DFT results

LDA run on CoNi₇Ge₄Si₄ (Pm), +1% biaxial strain in the (010) plane finished: density of states within about 0.4 eV of the Fermi level = 0.317 states/eV per atom
PBE run on Ba4HfZr3O12 (Im-3m) (remark: doubtful) finished: hole mass (harmonic mean over directions) = 1.171 m_e
SevenNet-l3i5 (machine-learned potential) run on K₅AgSe₃ (P6̄2m) finished: shear modulus (Hill average) = 5.18 GPa, Young's modulus (Hill average) = 14.30 GPa, elastic constant C11 = 36.22 GPa, elastic constant C12 = 26.73 GPa, elastic constant C13 = 3.27 GPa, elastic constant C33 = 43.05 GPa
PBEsol run on HfSnS₂Se₂, two-dimensional (2D) nanosheet, +0.5% uniaxial strain along a shortest lattice vector (remark: doubtful) finished: work function = 5.84 eV